Calculated properties

Within LAK on r²SCAN geometries, an H atom (neighbours Zn at 1.54 Å (which has 3 O), In at 2.31 Å (6 O); nearest O at 2.47 and 2.55 Å) at an O vacancy holding one H (charge 0; as H on metal; the missing O was bonded to 2 In and 1 Zn; nearest metals In at 1.8 Å, In at 1.9 Å, Zn at 2.2 Å, Zn at 2.5 Å and In at 3.5 Å) in amorphous InGaZnO4 of low density (5.24 g/cm³) (remark: a learned potential made the glass; this form is never the stable one in HSE06) is found to have a net s spin on the atom (in its PAW sphere) of 0.002 electrons.